| crystal | space group | system | method | distance from the F atom to its nearest neighbour, Al (charge +1) [Å] | distance from the F atom to its nearest neighbour, Al (charge -1) [Å] |
|---|---|---|---|---|---|
| indium aluminum arsenide (InAl3As4) | #215 | interstitial fluorine atom, an ordered alloy | DD-RSH-CAM | 1.73 | 1.95 |